First-principles data

compound; space group; case; theory; remark; result
gaseous Zr(OMe)4(SMe2)⁺; -; doublet, cation of: (dimethyl sulfide)tetramethoxozirconium; ωB97X-D3(BJ); -; "shortest Zr–O bond length (central atom to ligand) 1.906 Å; center-to-ligand d_max(Zr–O) 2.048 Å; Zr-S internuclear distance 3.830 Å; minimum bond angle θ(O–Zr–O) 103 °; maximum bond angle θ(O-Zr-O) 115 °; minimum O-Zr-S angle 31 °"
zirconia (ZrO2); P4_2/nmc; tetragonal structure, uniaxial tension along [110], other stresses relaxed; DFT-r2SCAN; past the first instability in r2SCAN; "shortest Zr–O bond length at peak stress among bonds present in the unstrained crystal 2.29 Å; d_max(Zr–O) at peak stress over pairs that are neighbors at zero strain 3.22 Å"